{"formula": "WMo5N6", "sg": "C2/m", "xc": "PET-MAD-S 1.6 (machine-learned potential)", "VRH shear modulus G [GPa]": 164.0, "Young's modulus (Voigt–Reuss–Hill average) [GPa]": 415.8, "Poisson's ratio (Voigt–Reuss–Hill average)": 0.267, "polycrystalline longitudinal elastic wave velocity vl [km/s]": 7.061, "isotropic aggregate VS [km/s]": 3.979, "Debye temperature derived from elastic moduli [K]": 612.0}
{"formula": "CSi₃", "sg": "Fmm2", "xc": "GFN1-xTB (tight binding)", "VRH shear modulus G [GPa]": 55.54, "Young's modulus (Voigt–Reuss–Hill average) [GPa]": 144.8}